Task: estimate the r²SCAN result for MgYCu2 in #123 (fixed MgScCu2 cell).
Answer: ρλ perpendicular to the c-axis 10.29 10⁻¹⁶ Ω m² and product of resistivity and electron mean free path along the c direction 8.595 10⁻¹⁶ Ω m²